Calculated properties

formula	case	method	remark	result
the reaction Sc(acac)3* + H* → Sc(acac)2* + Hacac* on Al/Sc-terminated Al3Sc(111)	Hacac: acetylacetone (enol), acac: acetylacetonate	RPBE//rev-vdW-DF2	this method puts whole depositions too far uphill	reaction energy for separately adsorbed reactants and products 1.36 eV
threefold-coordinated N with a dangling bond (bonded to two Ga and one Al) near Si3N4/Al0.25Ga0.75N interfaces on polar Al0.25Ga0.75N faces	0.9 Å into the Al0.25Ga0.75N from interface 2, the N face, (000-1), of Al0.25Ga0.75N against Si3N4, total charge 0, reaction: N• + H2 → N-H + H	HISS	one path at one site in one model; the released atom ends up bonded, not free; an end point may not be fully relaxed; the path dips below its end; not checked against measurements	FS energy referenced to the separated reactants, neutral dangling bond and gas-phase H2 -0.44 eV
monoclinic HfO2	Ru_Hf, charge +1, spin 3/2, about C1 symmetry, nucleus: Hf with 7 O at 2.03 to 2.22 Å, 3.18 Å from the atom with the most spin	r²SCAN on HSE06 geometries	-	Voronoi spin population of the atom 0.003 electrons
Al(N(CH3)2)F2* → AlF2* + N(CH3)2* on NiAl(110) (mixed Al/Ni termination)	-	optB88-vdW//rev-vdW-DF2	this method puts whole depositions too far uphill	reaction energy for separately adsorbed reactants and products 0.87 eV
V_N near the Si3N4/GaN interface on the polar faces of GaN	6.0 Å inside GaN from its N-polar (000-1) interface with Si3N4 (interface 2), bonded to 4 Ga	HSE06	one site in one model; a metastable level; this method missed its lab check	(+2/+1) charge transition level above the VBM of amorphous Si3N4 0.06 eV; Ec − E(+2/+1), amorphous Si3N4 4.39 eV
clean (001) surface of germanium with 2×1 periodicity	reaction Sn (adatom) + Ge (top layer) → Sn (top layer) + Ge (adatom) (an adatom's exchange into the top layer), in-plane supercell area 2.56 nm²	r²SCAN+rVV10	its electronic state is in doubt	change in activation barrier due to zero-point energy -0.01 eV
an extra Sr atom in amorphous SiO2	charge +2, Fermi level at mid-gap, mean over cells' lowest sites	r²SCAN	not checked against measurements; a learned potential made the glass	incorporation energy with respect to bulk Sr -2.50 eV; solution energy with a gas-phase Sr atom as reference -4.33 eV
indium gallium oxide (amorphous, 1 In per 1 Ga)	O atom (bonded to 2 In and 1 Ga at 1.82 to 2.11 Å), defect-free, melt-quenched sample 4	r²SCAN with semicore states	such values missed their lab check; a learned potential made the glass	¹⁷O QCC (C_Q) 4.24 MHz